Simulation summary

a 5-atom W cluster on bare monoclinic WO3(001), lowest form found, unreacted with the surface / r2SCAN+rVV10 (remark: this method missed its lab check; may include a change of the surface itself) / excess energy per atom relative to the bulk metal 2.24 eV / binding energy per atom relative to free atoms (positive = bound) 6.11 eV
Mg_4 supported on bare W₂N(001) with the tetragonal β-Mo₂N structure, lowest total energy among the structures sampled, no cluster-surface reaction / r2SCAN+rVV10 (remark: this method missed its lab check; a larger cell may hold a lower, longer shape; the slab's magnetism may be an artefact; the surface is metastable, as it has a lower form) / excess energy per atom relative to the bulk metal -0.72 eV / binding energy per atom relative to free atoms (positive = bound) 2.54 eV / ΔE of fission into supported clusters of size 2 and 2 0.81 eV
Fe2 cluster adsorbed on clean GaN(101̄0), lowest total energy among the structures sampled, no cluster-surface reaction / PBEsol (remark: the same calculation in r2SCAN+rVV10 missed its lab check) / excess energy per atom relative to the bulk metal 1.95 eV / binding energy per atom relative to free atoms (positive = bound) 3.71 eV
6-atom niobium nucleus on clean TiN(111) (Ti-terminated), lowest total energy among the structures sampled, no cluster-surface reaction / r2SCAN+rVV10 (remark: this method missed its lab check; a larger cell may hold a lower, longer shape; the slab's magnetism may be an artefact) / excess energy per atom relative to the bulk metal 0.68 eV / binding energy per atom relative to free atoms (positive = bound) 6.08 eV / ΔE of fission into supported clusters of size 4 and 2 1.03 eV / ΔE of fission into supported clusters of size 3 and 3 1.43 eV
cluster of 4 Pd atoms on Ti(0001), lowest total energy among the structures sampled, no cluster-surface reaction / RPBE (remark: the same calculation in r2SCAN+rVV10 missed its lab check; a larger cell may hold a lower, longer shape; the slab's magnetism may be an artefact; this method wrongly makes the bulk metal magnetic) / excess energy per atom relative to the bulk metal -1.18 eV
supported Ti_5 cluster on bare m-HfO₂(1̄11), lowest total energy among the structures sampled, no cluster-surface reaction / r2SCAN+rVV10 (remark: this method missed its lab check; the flat form isn't level) / excess energy per atom relative to the bulk metal 1.21 eV / binding energy per atom relative to free atoms (positive = bound) 3.66 eV
Re_2 cluster supported on bare rutile TiO₂(110), lowest total energy among the structures sampled, no cluster-surface reaction / rev-vdW-DF2 (remark: the same calculation in r2SCAN+rVV10 missed its lab check; depends on the slab's thickness) / excess energy per atom relative to the bulk metal 3.52 eV / binding energy per atom relative to free atoms (positive = bound) 4.56 eV
Mo6 cluster adsorbed on clean IrO₂(110), lowest total energy among the structures sampled, no cluster-surface reaction / PBEsol (remark: the same calculation in r2SCAN+rVV10 missed its lab check; a larger cell may hold a lower, longer shape; rests on an intact structure that is metastable against reacting with the surface; the thin slab distorts) / excess energy per atom relative to the bulk metal 0.92 eV / binding energy per atom relative to free atoms (positive = bound) 6.20 eV / ΔE of fission into supported clusters of size 4 and 2 -0.42 eV / ΔE of fission into supported clusters of size 3 and 3 0.03 eV
Au_3 on Si(111):CH₃, one CH₃ per outermost Si atom, lowest total energy among the structures sampled, no cluster-surface reaction / rev-vdW-DF2 (remark: the same calculation in r2SCAN+rVV10 missed its lab check; may include a change of the surface itself; rests on an intact structure that is metastable against reacting with the surface) / excess energy per atom relative to the bulk metal 1.82 eV / binding energy per atom relative to free atoms (positive = bound) 1.55 eV
5-atom palladium cluster supported on β-Si₃N₄(101̄0) bearing 4.5 NH₂ and 4.5 NH per square nanometre, lowest total energy among the structures sampled, no cluster-surface reaction / rev-vdW-DF2 (remark: the same calculation in r2SCAN+rVV10 missed its lab check) / excess energy per atom relative to the bulk metal 1.51 eV / binding energy per atom relative to free atoms (positive = bound) 2.51 eV / ΔE of fission into supported clusters of size 3 and 2 2.21 eV
Pd_2 cluster supported on a MoSe₂ monolayer, lowest total energy among the structures sampled, no cluster-surface reaction / r2SCAN+rVV10 (remark: this method missed its lab check; this method wrongly makes the bulk metal magnetic) / excess energy per atom relative to the bulk metal 1.91 eV
Pd3 cluster adsorbed on clean RuO₂(110), lowest total energy among the structures sampled, no cluster-surface reaction / RPBE (remark: the same calculation in r2SCAN+rVV10 missed its lab check; the slab's magnetism may be an artefact; this method wrongly makes the bulk metal magnetic) / excess energy per atom relative to the bulk metal 1.13 eV